Calculated properties

crystal	symmetry	theory	effective mass of electrons [m₀]
ZnAlInSe4	I-4	LDA	0.13